Computed values

| Crystal | Space group | Case | Theory | Remark | Result |
|---|---|---|---|---|---|
| tetragonal MgVGe | P4/nmm, #129 | - | LDA | - | formation energy from the elements -0.3 eV/atom |
| hexagonal IrCuAl2 | P-6m2, #187 | in the NiCuAl2 lattice | r2SCAN+rVV10 | doubtful | mean carrier speed at the Fermi energy 5.682 10⁵ m/s |
| orthorhombic TaVGe | Fmmm, #69 | - | PET-MAD-S 1.6 (machine-learned potential) | - | volume per atom 15 Å³ per atom |
| trigonal TaWS3Te | P3m1, #156 | - | AM05 | doubtful: it includes the strain energy of another functional's geometry | formation energy from the elements -0.7 eV/atom |
| spinel ZnGa2O4 | - | -1.5% axial strain in the [111] direction | GFN1-xTB (tight binding) | - | energy relative to the unstrained structure 1.067 meV per atom; stress along the uniaxial loading direction (positive for tension) -1.954 GPa |
| rhombohedral In2Ga2S3Se | R3m, #160 | - | r2SCAN+D3(BJ) | - | lattice parameter a 3.773 Å; c-axis lattice parameter 48.16 Å; crystal density 4.565 g cm⁻³; ⟨dNN⟩ 2.457 Å |
| hexagonal MgAg3 | P6_3/mmc, #194 | in the PdAg3 lattice | r2SCAN | - | electrical resistivity at 300 K 3 μΩ-cm |
| trigonal In3Al2GaSb6 | P31m, #157 | -0.75% biaxial strain parallel to (0001) | SevenNet-0 (machine-learned potential) | without LO-TO splitting | highest-frequency Γ mode without LO–TO splitting 275 cm⁻¹ |
| hexagonal HfZrN2 | P6_3/mmc, #194 | - | r2SCAN | - | formation energy from the elements -2.0 eV/atom |
| YGaN2 | P-4m2 | - | PBEsol | - | ε(0) 13 |
| Ba4SrTe5 | R-3m | - | B3PW91 | doubtful: the k-mesh, or the interpolation on it, may be too coarse | computed energy band gap 2.7 eV |
| orthorhombic Ti4Mo3Ir | Pmmm, #47 | - | PBEsol | - | volume per atom 15 Å³ per atom |